When ScNiSn3 (Cmmm, #65) is calculated with DFT (r2SCAN), the Sn 5p orbital occupancy per atom is 2.9 and the band center ε_5p − EF of occupied Sn states is -3.53 eV. We ran DFT (r2SCAN) on CaLaMg2Ag4 (R-3m, #166) and found that its L* is 87, its a* value is -3, its yellowness (b*) is 12 and its C* is 13. We ran r²SCAN + spin-orbit coupling on Ca3MgTe4 (Cmmm, #65) and found that its valence-band spin-orbit splitting ΔSO is 0.88 eV, its magnitude of the valence-band spin splitting is 0.00 meV, its valence-band linear Rashba/Dresselhaus spin-splitting coefficient is 0.00 eV Å, its conduction-band spin splitting is 0.00 meV and its conduction band spin splitting parameter αc is 0.00 eV Å. We ran hybrid DFT (HSE06) on MnCrWO6 (P-1, #2) and found that its computed VBM–CBM gap is 2.2 eV.